Simulation summary

| Crystal | Space group | Method | Result |
|---|---|---|---|
| Rb2CuPu3O12 | P-1 | r2SCAN | E_hull 71 meV/atom; E_coh 4.95 eV/atom; calculated density 6.26 g/cm3; formation energy per atom including spin-orbit coupling -2.308 eV/atom |
| Mn3Am2Sb4S12 | C2/m | r2SCAN | density of states at the Fermi energy 0.43 per eV per atom |